Compound  Space group  Theory  E_form [eV atom⁻¹]
CuRh₂Pt  I4̄m2, #119  SevenNet-l3i5 (machine-learned potential)  0.00